harmonic transition-state theory on RPBE//rev-vdW-DF2 run on the reaction SiH2Cl2* → SiHCl2* + H* on Si-terminated PtSi(011) (axes b < a < c) precovered with 17.7 Pt per nm², 1.58 nm² cell (remark: an adsorbed state may be short-lived; it may split as it lands; the reactant is unbound in this method, so this means little) finished: log10 of the rate constant of the forward reaction in s⁻¹ at 200 °C = 11.9, log10 of the rate constant of the forward reaction in s⁻¹ at 300 °C = 12.0, log10 of the rate constant of the forward reaction in s⁻¹ at 400 °C = 12.0
harmonic transition-state theory on r2SCAN+rVV10//rev-vdW-DF2 run on Si2Cl6* → SiCl2SiCl3* + Cl* on Si-terminated NiSi2(111) with 7.8 Cl nm⁻² preadsorbed, 1.15 nm² cell (remark: the same calculation in rev-vdW-DF2 missed its lab check on clean surfaces' barriers; the surface itself rearranges; the layer rearranges into a higher form than its reference, and a lower one may exist; the saddle is mainly another motion than the bond's breaking; may be too fast, as any rise to the separated fragments isn't counted) finished: log10 of the rate constant of the forward reaction in s⁻¹ at 200 °C = -23.2, log10 of the rate constant of the forward reaction in s⁻¹ at 300 °C = -17.0, log10 of the rate constant of the forward reaction in s⁻¹ at 400 °C = -12.6, log10(s_r) at 300 °C, with s_r the reactive sticking coefficient without blocking by the layer = -31.1
harmonic transition-state theory on rev-vdW-DF2 run on the reaction CH3CH(CH3)CH3* → CH3CH(CH2)CH3* + H* on Al-terminated D023-ZrAl3(110) (remark: this method missed its lab check on barriers) finished: log10 of the rate constant of the forward reaction in s⁻¹ at 200 °C = -1.5, log10 of the rate constant of the forward reaction in s⁻¹ at 300 °C = 0.8, log10 of the rate constant of the forward reaction in s⁻¹ at 400 °C = 2.4, log10 of the backward rate constant in site⁻¹ s⁻¹ at 300 °C and unit coverages = 2.2, log10 of the reactive uptake coefficient per gas-surface collision at T = 300 °C = -11.4
harmonic transition-state theory on RPBE//rev-vdW-DF2 run on HCN dissociation to CN + H on Ir(111) with 6.8 preadsorbed CN per nm², 1.03 nm² cell (remark: the barrier may be too high, as the path starts above the reactants' lowest state; the layer rearranges into a higher form than its reference, and a lower one may exist; the search may have missed a lower arrangement of the layer) finished: log10 of the rate constant of the forward reaction in s⁻¹ at 200 °C = -3.5, log10 of the rate constant of the forward reaction in s⁻¹ at 300 °C = -0.5, log10 of the rate constant of the forward reaction in s⁻¹ at 400 °C = 1.6, log10(s_r) at 300 °C, with s_r the reactive sticking coefficient without blocking by the layer = -10.6
harmonic transition-state theory on RPBE//rev-vdW-DF2 run on CH3CH2I(ads) → CH2CH2I(ads) + H(ads) on Rh(111) at an I precoverage of 5.0 nm⁻², 1.01 nm² cell (remark: the reactant is unbound in this method, so this means little) finished: log10 of the rate constant of the forward reaction in s⁻¹ at 200 °C = -4.3, log10 of the rate constant of the forward reaction in s⁻¹ at 300 °C = -1.4, log10 of the rate constant of the forward reaction in s⁻¹ at 400 °C = 0.6
harmonic transition-state theory on RPBE//rev-vdW-DF2 run on the reaction Mo((CH3)3CN)2(N(CH3)2)2* → Mo((CH3)3CN)2(N(CH3)2)* + N(CH3)2* on Mo(321) precovered with 5.4 CH3 per nm², 1.67 nm² cell (remark: the layer rearranges into a higher form than its reference, and a lower one may exist; an adsorbed state may be short-lived; the barrier may be far too high, as the path may not begin at the reactant's lowest pose; the saddle has no imaginary mode on a rigid slab; the search may have missed a lower arrangement of the layer; may be too fast, as any rise to the separated fragments isn't counted; the reactant is unbound in this method, so this means little) finished: log10 of the rate constant of the forward reaction in s⁻¹ at 200 °C = 0.0, log10 of the rate constant of the forward reaction in s⁻¹ at 300 °C = 2.2, log10 of the rate constant of the forward reaction in s⁻¹ at 400 °C = 3.7
harmonic transition-state theory on optB88-vdW//rev-vdW-DF2 run on the reaction SiClF3* → SiClF2* + F* on Mo/Si-terminated tetragonal MoSi2(110) (remark: the same calculation in rev-vdW-DF2 missed its lab check on barriers; DFT didn't follow the whole path) finished: log10 of the rate constant of the forward reaction in s⁻¹ at 200 °C = 7.0, log10 of the rate constant of the forward reaction in s⁻¹ at 300 °C = 7.9, log10 of the rate constant of the forward reaction in s⁻¹ at 400 °C = 8.6, log10 of the backward rate constant in site⁻¹ s⁻¹ at 300 °C and unit coverages = 2.2, log10 of the reactive uptake coefficient per gas-surface collision at T = 300 °C = -3.7
harmonic transition-state theory on RPBE//rev-vdW-DF2 run on reaction Ti(CH3CH(CH3)O)3(CH3C(CH3)O)* → Ti(CH3CH(CH3)O)3* + CH3C(CH3)O* on Si/Ti-terminated C54-TiSi2(131) (axes a < b < c) finished: log10 of the rate constant of the forward reaction in s⁻¹ at 200 °C = 8.7, log10 of the rate constant of the forward reaction in s⁻¹ at 300 °C = 9.5, log10 of the rate constant of the forward reaction in s⁻¹ at 400 °C = 10.1, log10 of the backward rate constant in site⁻¹ s⁻¹ at 300 °C and unit coverages = -8.7
harmonic transition-state theory on RPBE//rev-vdW-DF2 run on reaction Ru(CO)5* → Ru(CO)4* + CO* on Al-terminated RuAl(100) whose surface already holds 6.2 CH3 per nm², 1.61 nm² cell (remark: may be too fast, as any rise to the separated fragments isn't counted; the reactant is unbound in this method, so this means little) finished: log10 of the rate constant of the forward reaction in s⁻¹ at 200 °C = 0.3, log10 of the rate constant of the forward reaction in s⁻¹ at 300 °C = 2.5, log10 of the rate constant of the forward reaction in s⁻¹ at 400 °C = 4.1
harmonic transition-state theory on rev-vdW-DF2 run on HCHO(ads) → HCO(ads) + H(ads) on Ru(0001) at a Cl precoverage of 5.9 nm⁻², 1.02 nm² cell (remark: this method missed its lab check on clean surfaces' barriers) finished: log10 of the rate constant of the forward reaction in s⁻¹ at 200 °C = 13.0, log10 of the rate constant of the forward reaction in s⁻¹ at 300 °C = 13.1, log10 of the rate constant of the forward reaction in s⁻¹ at 400 °C = 13.1, log10 of the backward rate constant in site⁻¹ s⁻¹ at 300 °C and unit coverages = 7.0
harmonic transition-state theory on r2SCAN+rVV10//rev-vdW-DF2 run on the reaction Sc(Me-amd)2* → Sc(CH3NC(CH3)NCH2)(Me-amd)* + H* on Sc/Si-terminated ScSi(010) (axes c < a < b), Me-amd: N,N'-dimethylacetamidinate (remark: the same calculation in rev-vdW-DF2 missed its lab check on barriers) finished: log10 of the rate constant of the forward reaction in s⁻¹ at 200 °C = 3.6, log10 of the rate constant of the forward reaction in s⁻¹ at 300 °C = 5.2, log10 of the rate constant of the forward reaction in s⁻¹ at 400 °C = 6.3, log10 of the backward rate constant in site⁻¹ s⁻¹ at 300 °C and unit coverages = 4.2
harmonic transition-state theory on rev-vdW-DF2 run on reaction Ni(dmap)2* → Ni(CH3N(CH3)CH2C(CH3)O)(dmap)* + H* on Ni/Si-terminated NiSi(111) precovered with 5.2 Cl per nm², 1.54 nm² cell, dmap: 1-dimethylamino-2-propoxide (remark: this method missed its lab check on clean surfaces' barriers; the layer rearranges into a higher form than its reference, and a lower one may exist; the search may have missed a lower arrangement of the layer; may be too fast, as any rise to the separated fragments isn't counted) finished: log10 of the rate constant of the forward reaction in s⁻¹ at 200 °C = -1.0, log10 of the rate constant of the forward reaction in s⁻¹ at 300 °C = 1.6, log10 of the rate constant of the forward reaction in s⁻¹ at 400 °C = 3.4, log10(s_r) at 300 °C, with s_r the reactive sticking coefficient without blocking by the layer = 0.0
harmonic transition-state theory on r2SCAN+rVV10//rev-vdW-DF2 run on elementary step Si3H8* → SiH3SiHSiH3* + H* on the Co/Si-terminated CoSi(100) surface precovered by 0.6 iPr-dad nm⁻², 1.56 nm² cell, iPr-dad: 1,4-diisopropyl-1,4-diazabutadiene (remark: the same calculation in rev-vdW-DF2 missed its lab check on clean surfaces' barriers; an adsorbate has partly split; an adsorbed state may be short-lived; it may split as it lands; the slab's lower magnetic state isn't used) finished: log10 of the rate constant of the forward reaction in s⁻¹ at 200 °C = 10.1, log10 of the rate constant of the forward reaction in s⁻¹ at 300 °C = 10.7, log10 of the rate constant of the forward reaction in s⁻¹ at 400 °C = 11.1
harmonic transition-state theory on r2SCAN+rVV10//rev-vdW-DF2 run on Al(C2H5)2(Cp)(ads) → Al(C2H5)(Cp)(ads) + C2H5(ads) on IrAl(110) with Al/Ir termination (remark: the same calculation in rev-vdW-DF2 missed its lab check on barriers; an adsorbate's ring lies on the surface, and has nearly left its metal) finished: log10 of the rate constant of the forward reaction in s⁻¹ at 200 °C = 9.3, log10 of the rate constant of the forward reaction in s⁻¹ at 300 °C = 10.1, log10 of the rate constant of the forward reaction in s⁻¹ at 400 °C = 10.6, log10 of the backward rate constant in site⁻¹ s⁻¹ at 300 °C and unit coverages = 6.4
harmonic transition-state theory on rev-vdW-DF2 run on cleavage of hydrogen from surface-bound AlH3, with AlH2 and H both staying adsorbed, on NiAl(100) terminated by aluminum (remark: this method missed its lab check on barriers) finished: log10 of the rate constant of the forward reaction in s⁻¹ at 200 °C = 9.6, log10 of the rate constant of the forward reaction in s⁻¹ at 300 °C = 10.3, log10 of the rate constant of the forward reaction in s⁻¹ at 400 °C = 10.8, log10 of the backward rate constant in site⁻¹ s⁻¹ at 300 °C and unit coverages = 9.0, log10 of the reactive uptake coefficient per gas-surface collision at T = 300 °C = 0.0
harmonic transition-state theory on r2SCAN+rVV10//rev-vdW-DF2 run on surface step Al(N(CH3)2)2(EtCp)(a) → Al(N(CH3)2)2(a) + EtCp(a) on Al/Co-terminated CoAl (110) (remark: the same calculation in rev-vdW-DF2 missed its lab check on barriers; an adsorbate's ring lies on the surface, and has nearly left its metal; the energy of spin polarization is rev-vdW-DF2's; the slab's lower magnetic state isn't used) finished: log10 of the rate constant of the forward reaction in s⁻¹ at 200 °C = 8.3, log10 of the rate constant of the forward reaction in s⁻¹ at 300 °C = 9.3, log10 of the rate constant of the forward reaction in s⁻¹ at 400 °C = 9.9
harmonic transition-state theory on optB88-vdW//rev-vdW-DF2 run on elementary step CH2CH2I* + * → C2H4* + I* on Pt(111) (remark: the same calculation in rev-vdW-DF2 missed its lab check on barriers) finished: log10 of the rate constant of the forward reaction in s⁻¹ at 200 °C = 12.7, log10 of the rate constant of the forward reaction in s⁻¹ at 300 °C = 12.8, log10 of the rate constant of the forward reaction in s⁻¹ at 400 °C = 12.9, log10 of the backward rate constant in site⁻¹ s⁻¹ at 300 °C and unit coverages = 0.7
harmonic transition-state theory on rev-vdW-DF2 run on reaction Al(dmap)* → Al* + dmap* on Al-terminated Ni2Al3(10-11), dmap: 1-dimethylamino-2-propoxide (remark: this method missed its lab check on barriers; DFT didn't follow the whole path) finished: log10 of the rate constant of the forward reaction in s⁻¹ at 200 °C = 5.5, log10 of the rate constant of the forward reaction in s⁻¹ at 300 °C = 6.8, log10 of the rate constant of the forward reaction in s⁻¹ at 400 °C = 7.7, log10 of the backward rate constant in site⁻¹ s⁻¹ at 300 °C and unit coverages = 3.8
harmonic transition-state theory on RPBE//rev-vdW-DF2 run on *AlH(CH3)2 decomposition to *AlH(CH3) + *CH3 over the Al-terminated (110) facet of Al3Ti already covered by 8.6 Br adatoms per nm², 1.4 nm² cell (remark: the surface itself rearranges; the layer rearranges into a lower form than its reference; an adsorbed state may be short-lived; the layer has a lower arrangement that the search missed; the barrier may be far too high, as the path may not begin at the reactant's lowest pose; counts from the reactant's rearranged layer; may include a further rebuilding of the surface; only an estimate, as no saddle converged) finished: log10 of the rate constant of the forward reaction in s⁻¹ at 200 °C = -6.9, log10 of the rate constant of the forward reaction in s⁻¹ at 300 °C = -3.8, log10 of the rate constant of the forward reaction in s⁻¹ at 400 °C = -1.6
harmonic transition-state theory on r2SCAN+rVV10//rev-vdW-DF2 run on the reaction HfCp2(NH)Cl* → HfCp2Cl* + NH* on Hf/N-terminated HfN(100) (remark: the same calculation in rev-vdW-DF2 missed its lab check on barriers; a lower path, on which other bonds change too, may exist; the barrier may be too low, as DFT didn't follow the whole path; the barrier may be far too high, as the path may not begin at the reactant's lowest pose) finished: log10 of the rate constant of the forward reaction in s⁻¹ at 200 °C = -9.2, log10 of the rate constant of the forward reaction in s⁻¹ at 300 °C = -5.4, log10 of the rate constant of the forward reaction in s⁻¹ at 400 °C = -2.7, log10 of the backward rate constant in site⁻¹ s⁻¹ at 300 °C and unit coverages = 1.5